{"compound": "actinium copper fluoride AcCuF6", "space_group": "C2/m", "system": "at 7.5 GPa", "method": "SevenNet-0 (machine-learned potential)", "highest zone-centre vibration of the computed cell [cm⁻¹]": 561.6}
{"compound": "Zn2OS", "space_group": "Pmmn", "method": "hybrid DFT (HSE06)", "highest zone-centre vibration of the computed cell [cm⁻¹]": 526.1}
{"compound": "Ga4Se7S", "space_group": "P1", "method": "DFT (r2SCAN)", "highest zone-centre vibration of the computed cell [cm⁻¹]": 390.7, "energy of mixing from GaSe2 and GaS2 in the P1 structure [meV/atom]": -3.890}
{"compound": "LiScSSe", "space_group": "Cc", "method": "DFT (r2SCAN)", "highest zone-centre vibration of the computed cell [cm⁻¹]": 350.8}
{"compound": "Ga3Bi3Te4Se2", "space_group": "P-1", "method": "DFT (r2SCAN)", "highest zone-centre vibration of the computed cell [cm⁻¹]": 122.4, "energy of mixing from GaBiTe2 and GaBiSe2 in the R-3m structure [meV/atom]": 13.12}
{"compound": "K2Na2Mg3ZnP4", "space_group": "Fmm2", "method": "DFT (r2SCAN)", "highest zone-centre vibration of the computed cell [cm⁻¹]": 358.5, "energy of mixing from KNaMg2P2 and KNaZn2P2 in the P4mm structure [meV/atom]": 0.761}
{"compound": "Zn4SSe2Te", "space_group": "Pmm2", "method": "DFT (r2SCAN)", "highest zone-centre vibration of the computed cell [cm⁻¹]": 300.1}
{"compound": "Be2Ge2PBi3", "space_group": "C2", "method": "DFT (r2SCAN)", "highest zone-centre vibration of the computed cell [cm⁻¹]": 570.2}
{"compound": "Sr4ZnCdBi4", "space_group": "Cm", "method": "hybrid DFT (HSE06)", "highest zone-centre vibration of the computed cell [cm⁻¹]": 147.1, "energy of mixing from Sr2CdBi2 and Sr2ZnBi2 in the Cmc21 structure [meV/atom]": 2.160}
{"compound": "LaCr2SiGeC", "space_group": "P4mm", "method": "DFT (r2SCAN)", "remark": "doubtful: the cells may be in different spin or electronic states, so their differences needn't come from the stated change", "highest zone-centre vibration of the computed cell [cm⁻¹]": 591.7}
{"compound": "InAl4AsPSb3", "space_group": "Cm", "method": "hybrid DFT (HSE06)", "highest zone-centre vibration of the computed cell [cm⁻¹]": 405.3, "energy of mixing from InAl4As2Sb3 and InAl4P2Sb3 in the Cm structure [meV/atom]": 0.470}
{"compound": "Ge4Sn3C", "space_group": "Pm", "method": "MACE-MPA-0 (machine-learned potential)", "highest zone-centre vibration of the computed cell [cm⁻¹]": 455.9}